Computed values

Q: What does DFT (PBEsol) give for a neutral Li vacancy defect (site 1 of 2) in Li2TaSbO6 (R3) (supercell size: 40 atoms)?
A: The net spin magnetization integrated over the cell is 0.994 μ_B and the max. atomic spin moment ms is 0.060 μ_B.

Q: What does optB86b-vdW give for Sb4As3Br3 (C2/m)?
A: The DOS within ~0.2 eV of EF is 0.154 states/eV per atom.

Task: estimate the DFT (PBE) result for a sheet of In5GaTe6 (remark: doubtful: it includes the strain energy of another functional's geometry).
Answer: ΔHf -0.34 eV/atom

Task: estimate the r²SCAN+D4 result for NaAg2Al3O6 (C2/m).
Answer: electron effective mass m* 0.37 m₀

Q: What does PBE+D3(BJ) give for a (001) surface slab of gold dioxide (AuO2) (~7 Å thick, outermost Au replaced by Ag)?
A: The calculated Eg is 0.00 eV.

Task: estimate the DFT (PBE) result for KH2P (P2_1/m).
Answer: ε(0) 6.9

In experiments on bulk In2O3 (bixbyite, Ia-3), the optical gap is 3.71 eV.
Q: What does DFT (PBEsol) give for a (0 0 1)-oriented surface of indium(III) oxide (In2O3) (C2/m) (13.2 Å thin film)?
A: The calculated minimum vertical band gap is 0.840 eV.

Task: estimate the DFT (PBE) result for a (1 1 1)-oriented surface of silicon (Si) (9.4 Å layer with hydrogen surface passivation).
Answer: E_vac − E_VBM 4.84 eV

Task: estimate the DFT (PBEsol) result for a (11-20) surface slab of TiTaC (thickness ≈ 9 Å).
Answer: length of lattice vector a 4.881 angstrom, lattice constant b 5.287 angstrom, average nearest-neighbor distance ⟨dNN⟩ 2.079 angstrom and thickness d from the bottommost to the topmost atom 7.535 angstrom

Task: estimate the revTPSS result for La3YO6 (R-3) (remark: doubtful: it includes the strain energy of another functional's geometry).
Answer: ΔHf -3.47 eV/atom

Q: What does revTPSS give for the (11-20) surface of KMgAs (P63mc) (8.9 Å film)?
A: The electron affinity (EA) is 1.85 eV.

Q: What does SevenNet-l3i5+D3(BJ) (machine-learned potential) give for Zr2N2ClBr (R3m)?
A: The ΔHf is -1.85 eV/atom.